Calculated properties

r2SCAN+rVV10 run on free-standing (001) slab of polar orthorhombic (Pca21) HfO2 with 7 cation layers, bulk polarization along c, pristine surfaces, named by the polarization of the unrelaxed slab (remark: not checked against measurements; the film left that phase as it relaxed, and what it became depends on the search; the k-mesh can miss a band edge) finished: ionisation energy EI on the P+ side = 7.44 eV, ionization energy (IE) at the face with negative polarization charge = 7.50 eV, electron affinity of the positive polar surface = 3.21 eV, P− surface electron affinity = 3.27 eV, calculated bandgap energy (counting any surface states) = 4.2 eV
HSE06 on r2SCAN+rVV10 geometries run on free-standing (011) slab of monoclinic (P21/c) ZrO2 with 5 cation layers, before adsorption (remark: not checked against measurements; the k-mesh can miss a band edge) finished: ionization energy of the surface with the higher vacuum level = 7.16 eV, ionisation energy on the lower-vacuum-level side = 6.76 eV, electron affinity Eea of the termination with the higher vacuum energy = 2.10 eV, electron affinity (EA) on the lower-vacuum-level side = 1.70 eV, calculated bandgap energy (counting any surface states) = 5.1 eV
r2SCAN+rVV10 run on free-standing (110) slab of monoclinic (P21/c) Hf0.5Zr0.5O2 with 10 cation layers, plane-by-plane Hf/Zr ordering, uncovered surfaces (remark: not checked against measurements; the k-mesh can miss a band edge) finished: ionization energy of the surface with the higher vacuum level = 5.97 eV, ionisation energy on the lower-vacuum-level side = 5.89 eV, electron affinity Eea of the termination with the higher vacuum energy = 1.88 eV, electron affinity (EA) on the lower-vacuum-level side = 1.80 eV, calculated bandgap energy (counting any surface states) = 4.1 eV
HSE06 on r2SCAN+rVV10 geometries run on 8-cation-layer brookite TiO2(100) slab in vacuum, indices defined for lattice constants 9.2, 5.4, 5.1 Å, nothing adsorbed (remark: not checked against measurements; the k-mesh can miss a band edge) finished: energy from the valence band maximum to the vacuum level (average of both surfaces) = 8.81 eV, EA (average of both surfaces) = 4.96 eV, calculated bandgap energy (counting any surface states) = 3.9 eV